{"compound": "pristine Si(001)(2×1)", "system": "band of the wag of H bonded to Ge and Si (mixed with the torsion of GeH2 bonded to Ge; one mode per cell) at the reacting site after the step Ge2H6(g) → Ge2H5* + H* (at neighbouring atoms of two dimers in one row (bare Si and bare Si)), cell area 2.4 nm²", "method": "r²SCAN+rVV10", "remark": "not checked against measurements; the product may have lower forms", "IR intensity per cell from the dynamic dipole normal to the surface [km/mol]": 1.4}
{"compound": "hydroxylated α-cristobalite SiO2(101) (single silanols, 4.9 OH/nm²)", "system": "band of the twist of SiH2 bonded to N and O (one mode per cell) at the reacting site after the step O-SiMe3* + SiH2(NEt2)2 → O-SiH2(NEt2)* + SiMe3(NEt2) (earlier: SiMe3(NMe2) binds at O-H and loses NMe2 as HNMe2), cell area 1.6 nm²", "method": "PBEsol", "remark": "not checked against measurements; the product may have lower forms", "IR intensity per cell from the dynamic dipole normal to the surface [km/mol]": 1.1}